When a surface Y atom (bonded to 5 O, and to Cl of the adsorbate; 1.5 Å below the adsorbate-free surface's top heavy atom) beside reacted SiMe3Cl (split into C3H9Si (on O) and Cl (on Y)) on bixbyite-phase Y2O3 (111) surface after fluorination (3.1 × 10¹⁴ bridging F atoms/cm²) (coverage 0.52 per nm²) is calculated with r2SCAN+rVV10 (remark: other products may be lower), the shortest Y–O bond length is 2.25 Å, the distance from Y to its farthest bonded O neighbor is 2.31 Å and the Y–Cl bond length to the adsorbate is 2.71 Å.